Calculated properties

compound; symmetry; case; theory; remark; result
one Li atom on free-standing monolayer 1H-MoTe2 with two Te vacancies, one in each face and as close as they can be; -; -; HSE06+rVV10 on r2SCAN+rVV10 geometries; the same calculation in r2SCAN+rVV10 missed its lab check; "binding energy (at its deepest site, against the free atom, positive if bound) 2.54 eV; energy relative to the free atom (at the transition state for passing through) -1.16 eV; energy relative to an adatom on the pristine sheet (at its deepest site) -0.94 eV; energy relative to an adatom on the pristine sheet (at the transition state for passing through) 0.44 eV"
one Na atom on free-standing pristine monolayer h-BN, at 2% biaxial tension; -; -; HSE06+rVV10 on r2SCAN+rVV10 geometries; the same calculation in r2SCAN+rVV10 missed its lab check; "binding energy (at its deepest site, against the free atom, positive if bound) 0.14 eV; energy relative to the free atom (at the transition state for passing through) 9.33 eV"
single Pd atom on freestanding pristine monolayer 1T-TiS₂; -; -; RPBE on r2SCAN+rVV10 geometries; the same calculation in r2SCAN+rVV10 missed its lab check; "binding energy (at its deepest site, against the free atom, positive if bound) 2.51 eV; energy relative to the free atom (at the transition state for passing through) -0.24 eV"
one Sr atom on a free-standing trigonal-prismatic (1H) WS₂ monolayer missing one S atom from its upper face; -; -; r2SCAN+rVV10; this method missed its lab check; "binding energy (at its deepest site, against the free atom, positive if bound) 3.79 eV; energy relative to the free atom (at the transition state for passing through) 6.56 eV; energy relative to bulk Sr (at its deepest site) -1.82 eV; energy relative to bulk Sr (at the transition state for passing through) 8.54 eV; energy relative to an adatom on the pristine sheet (at its deepest site) -2.54 eV; energy relative to an adatom on the pristine sheet (at the transition state for passing through) 7.81 eV"
single Pb atom on freestanding 1T-PtS₂ monolayer with two S vacancies at nearest sites on opposite faces; -; -; rev-vdW-DF2 on r2SCAN+rVV10 geometries; "the same calculation in r2SCAN+rVV10 missed its lab check; the empty opening is metastable"; "binding energy (at its deepest site, against the free atom, positive if bound) 3.85 eV; energy relative to the free atom (at the transition state for passing through) -1.71 eV"
one Ag atom on free-standing graphene with a trivacancy; -; -; r2SCAN+rVV10; this method missed its lab check; "binding energy (at its deepest site, against the free atom, positive if bound) 3.45 eV; energy relative to the free atom (at the transition state for passing through) -2.24 eV; energy relative to bulk Ag (at its deepest site) -0.29 eV; energy relative to bulk Ag (at the transition state for passing through) 0.92 eV; energy relative to an adatom on the pristine sheet (at its deepest site) -3.18 eV; energy relative to an adatom on the pristine sheet (at the transition state for passing through) -1.97 eV"
cubic Al; #225; Si_Al + O_i defect complex, 108-site supercell, 1.88 Å apart, sharing no host neighbours, O beside 3 Al; DFT (r2SCAN); not checked against measurements; binding energy (positive if they attract) -0.456 eV
one Bi adatom on free-standing monolayer 1T-PtSe₂ with one Pt vacancy; -; -; HSE06+rVV10 on r2SCAN+rVV10 geometries; "the same calculation in r2SCAN+rVV10 missed its lab check; a much deeper state that heals the lattice may be missing"; "binding energy (at its deepest site, against the free atom, positive if bound) 3.79 eV; energy relative to an adatom on the pristine sheet (at its deepest site) -2.76 eV"
one Ga atom on free-standing graphene with a six-atom hole (one ring) whose 6 rim atoms are replaced by N; -; -; RPBE on r2SCAN+rVV10 geometries; the same calculation in r2SCAN+rVV10 missed its lab check; "binding energy (at its deepest site, against the free atom, positive if bound) 3.13 eV; energy relative to the free atom (at the transition state for passing through) -3.04 eV; energy relative to an adatom on the pristine sheet (at its deepest site) -2.65 eV; energy relative to an adatom on the pristine sheet (at the transition state for passing through) -2.56 eV"
cubic Cu; #225; Ta_Cu + C_i defect complex, 108-site supercell; PBEsol on rescaled r2SCAN geometries; not checked against measurements; binding energy (of the most stable configuration found, positive if they attract) 0.833 eV
single Cu atom on freestanding 1T-TiS₂ monolayer with two S vacancies at nearest sites on opposite faces; -; -; r2SCAN+rVV10; "this method missed its lab check; includes a lasting relaxation of the sheet; the empty opening is metastable"; "binding energy (at its deepest site, against the free atom, positive if bound) 3.67 eV; energy relative to the free atom (at the transition state for passing through) -2.61 eV; energy relative to bulk Cu (at its deepest site) 0.46 eV; energy relative to bulk Cu (at the transition state for passing through) 1.53 eV; energy relative to an adatom on the pristine sheet (at its deepest site) -0.10 eV; energy relative to an adatom on the pristine sheet (at the transition state for passing through) 0.97 eV"
one Pt atom on free-standing monolayer 1H-MoSe2 with one Mo vacancy; -; -; HSE06+rVV10 on r2SCAN+rVV10 geometries; the same calculation in r2SCAN+rVV10 missed its lab check; "binding energy (at its deepest site, against the free atom, positive if bound) 8.51 eV; energy relative to the free atom (at the transition state for passing through) -8.31 eV; energy relative to an adatom on the pristine sheet (at its deepest site) -5.68 eV; energy relative to an adatom on the pristine sheet (at the transition state for passing through) -5.47 eV"